DFT results

α-cristobalite SiO2(101) surface with 4.9 single silanol groups per nm², N atom (in C16H36MgN4; bonded to H and 2 C; donating an H bond to O; one of 2 alike) of reacted bis(N,N'-diisopropylacetamidinato)magnesium (turned into C16H36MgN4 (with H2 from the slab, on O)), adsorption density 0.61 nm⁻² by r2SCAN ΔSCF on r2SCAN+rVV10 geometries (remark: its lab check passed, but had no case like this; other products may be lower) → core-level N 1s binding energy (from the vacuum level of the adsorbate-free surface, calibrated to one measured line) 404.95 eV
Al(CH3)2ClI(a) → Al(CH3)2Cl(a) + I(a) on the Al-terminated (110) face of Al3Ta by rev-vdW-DF2 (remark: this method missed its lab check; an earlier saddle may be higher; only an estimate, as no saddle converged) → activation barrier from the adsorbed reactant 0.03 eV